Computed values

2H-aluminum nitride, Ru_Al, -2 charge state with 3 unpaired e⁻
functional: PBEsol
on-site force constant of Ru along the softest direction: 7.0 eV/Å²
intermediate principal on-site spring constant k_mid of ruthenium: 7.0 eV/Å²
on-site spring constant k_max of ruthenium in the direction of greatest stiffness: 12.8 eV/Å²

amorphous In-Ga-Zn oxide (In:Ga:Zn = 3:2:1), In atom (bonded to 5 O; to 6 O without the defect; 3.41 Å from the defect) at interstitial H (charge -1; as a hydroxyl; nearest metals Ga at 2.4 Å, In at 2.7 Å, Ga at 2.8 Å, Ga at 3.0 Å and Ga at 3.0 Å)
functional: r2SCAN
remark: such values missed their lab check, which had only other elements; a learned potential made the glass; metals trap two of the electrons, and in HSE06 such forms are almost never as stable as charge +1; the sign means little, as η is near 1
C_Q (e²qQ/h) of ¹¹⁵In: -235 MHz
electric field gradient asymmetry parameter: 0.90

a-GaZnO (Ga:Zn = 1:1), Zn atom (bonded to 4 O at 1.93 to 2.05 Å), defect-free quenched configuration #6
functional: LAK on r2SCAN geometries
remark: such values missed their lab check; a learned potential made the glass
zinc-67 quadrupolar coupling C_Q: 19.2 MHz

hafnium oxide [P4₂/nmc, tetragonal], Cd_Hf
functional: r2SCAN with HSE06 band edges
E_ZPL (electron capture, initial charge 0): 4.45 eV
reorganisation energy λ for electron capture by a centre of charge 0: 3.61 eV
average phonon energy for electron capture in charge state 0: 75 meV
classical electron capture barrier for charge state 0: 0.05 eV

hydroxylated monoclinic ZrO2(-111), with 4.5 bridging OH per nm², Cl atom (bonded to Al, and to Zr of the surface) of intact adsorbed AlCl3, coverage 0.75 per nm²
functional: HSE06 ΔSCF on r2SCAN+rVV10 geometries
remark: not checked against measurements; a bond of the surface opens
chemical shift ΔEb of the chlorine 2p3/2 binding energy relative to chlorine bonded to aluminum in AlCl₃ vapour: -2.91 eV

quartz-type germanium dioxide, Hᵢ–Al_Ge, charge 0, C1 symmetry, local vibrational mode: the 2nd highest of 6, a bend or wag of H across its bond to O
functional: r2SCAN
wave number within the harmonic approximation: 1190 cm^-1
harmonic vibrational frequency with ¹⁸O substituted for ¹⁶O at an O site 0.98 Å from the defect H atom: 1184 cm^-1

diamond cubic Si [Fd-3m], In on Si's site next to Se on Si's site, net spin 0 μB at charge +1 and 1 μB at charge 0
functional: HSE06
remark: such values missed their lab check
luminescence band width at 0 K for capture of an electron by the defect with charge +1: 0.06 eV
PL FWHM (0 K, hole capture, initial charge 0): 0.07 eV

magnesium oxide [Fm3̄m, cubic], Tc_Mg, charge +1, spin 1, about D4h symmetry, nucleus: Tc with 6 O at 2.05 to 2.12 Å, part of the defect and with the most spin
functional: HSE06
remark: transition-metal guests' couplings missed their lab check; the orbital term is left out, and may be large
isotropic ⁹⁹Tc hyperfine coupling a: -350 MHz
technetium-99 anisotropic hyperfine coupling b (A∥ = a + 2b): 70.2 MHz